DFT results

At the r2SCAN+U level, TaVO$_4$ in I4$_1$md shows a bulk elastic modulus of 231 GPa. According to r2SCAN+rVV10, Li2HgSnSe4 in Pmn21 has a bulk elastic modulus of 35 GPa. According to DFT-r2SCAN, SrCO$_3$ in P6$_3$/mmc has a bulk elastic modulus of 68 GPa. In the lab, SrCO3 (strontianite (aragonite type), Pnma) shows a bulk modulus of 59 GPa (single crystal, 298 K, adiabatic, aggregate from single-crystal stiffnesses, Brillouin spectroscopy). At the DFT-r2SCAN level, CaPdSn in Pnma shows a bulk elastic modulus of 73 GPa. At the DFT-r2SCAN level, NaFeO$_2$ in R3 shows a bulk elastic modulus of 38 GPa. At the r2SCAN+rVV10 level, Pb$_2$InSbTe$_4$ in R-3m shows a bulk elastic modulus of 37 GPa. According to DFT-r2SCAN, VMo$_4$N$_6$ in P6$_3$22 has a bulk elastic modulus of 271 GPa. According to DFT-r2SCAN, KTi(CN2)2 in R-3m has a bulk elastic modulus of 77 GPa. At the r2SCAN+U level, Cr$_2$UO$_6$ in P4$_2$/mnm shows a bulk elastic modulus of 198 GPa. According to DFT-r2SCAN, V6FeSn in Pm-3 has a bulk elastic modulus of 164 GPa. At the DFT-r2SCAN level, LiZr$_6$TiB$_{16}$ in P6/mmm shows a bulk elastic modulus of 228 GPa. According to DFT-r2SCAN, CaSe in P63/mmc has a bulk elastic modulus of 51 GPa. Measurements on CaSe (Fm-3m) find a bulk modulus of 51 GPa. At the DFT-r2SCAN level, RuRe$_2$O$_6$ in P4$_2$/mnm shows a bulk elastic modulus of 297 GPa. At the DFT-r2SCAN level, NiAuS2 in R-3m shows a bulk elastic modulus of 95 GPa. According to DFT-r2SCAN, V$_{12}$Mo$_3$C$_{14}$ in P6$_3$/mcm has a bulk elastic modulus of 297 GPa. At the r2SCAN+U level, Ni2Al6O11 in P-1 shows a bulk elastic modulus of 217 GPa.